{"formula": "Nb2TiVO8", "sg": "Imm2", "case": "N substituting for O (site 1 of 4), 1 in 24", "xc": "HSE06", "remark": "doubtful: it includes the strain energy of another functional's geometry", "substitution energy E_sub [eV]": 2.93}
{"formula": "Ti4PdS8", "sg": "C2/m", "case": "neutral Pd interstitial, 26-atom cell", "xc": "r2SCAN", "density of states within about 0.4 eV of the Fermi energy [states/eV per atom]": 0.360}
{"formula": "HfPtSe2Te2", "case": "neutral Hf vacancy in a sheet, 36-atom cell", "xc": "GAM", "E_vac − EF [eV]": 4.95}
{"formula": "CoNi₂Al₂", "case": "(001) thin film, about 7 Å thick (on the ordered crystal's own axes), with Pt for the outermost Ni", "xc": "HSE06", "E_vac − EF [eV]": 5.43}